Computed values

Task: estimate the r²SCAN+D3(BJ) result for monoclinic ScSeF [C2/m, monoclinic] (+0.75% (001) biaxial strain) (remark: without LO-TO splitting).
Answer: top zone-centre optical mode 387 1/cm

Task: estimate the PET-MAD-S 1.6 (machine-learned potential) result for TaNbW2C3 [R3m].
Answer: lowest zone-center optical phonon frequency (negative if imaginary) 60.25 1/cm

Task: estimate the v2-sregTM result for rhombohedral InGa2BAs4 [R3m, rhombohedral] (-2.4% (0001) biaxial strain).
Answer: electronic density of states near the Fermi level (within about 0.2 eV) 0.029 states/eV per atom

Q: What does PET-OMat-S (machine-learned potential) give for Ba4In3Ga3Si2 [Imm2]?
A: The maximum zone-centre phonon frequency ω_max of the modelled cell is 281.0 1/cm.

Task: estimate the MACE-MPA-0 (machine-learned potential) result for cubic ZrRh3B [Pm-3m, cubic].
Answer: E_f -0.75 eV atom⁻¹

Q: What does DFT-PBEsol give for rhombohedral trinickel carbide ((10-10) plane strained biaxially by +2%, remaining dimensions unchanged)?
A: The lowest zone-center optical phonon frequency (negative if imaginary) is 127.8 1/cm.

Q: What does DFT-PBEsol give for monoclinic Ca3Hg2P4 [C2/m, monoclinic] (with the lattice vectors of Ca3Zn2P4) (remark: doubtful: differences from other cells or methods may come from unequal k-meshes, smearings or other settings; without LO-TO splitting)?
A: The top zone-centre optical mode is 413 1/cm.

Task: estimate the DFT-r2SCAN result for rhombohedral Ba2AuP [R-3m, rhombohedral].
Answer: computed band gap Eg 0.87 eV

Q: What does LAK give for YWO4 [Cmmm] (-2% biaxial strain in the (001) plane)?
A: The electronic density of states near the Fermi level (within about 0.2 eV) is 0.405 states/eV per atom.

Q: What does DFT-HSE06 give for rhombohedral Ga4AlN3Sb2 [R3m, rhombohedral]?
A: The computed band gap Eg is 0.00 eV.

Q: What does DFT-r2SCAN give for tetragonal Ti2CuIn [P4/mmm, tetragonal]?
A: The electronic density of states near the Fermi level (within about 0.2 eV) is 0.599 states/eV per atom, the avg. Fermi velocity vF is 4.216 10⁵ m/s, the spin polarization around the Fermi energy is 24.80 % and the maximum local spin moment is 0.979 μB.

Task: estimate the DFT-PBEsol result for orthorhombic Ga5As4Bi [Imm2, orthorhombic].
Answer: lowest zone-center optical phonon frequency (negative if imaginary) 35.40 1/cm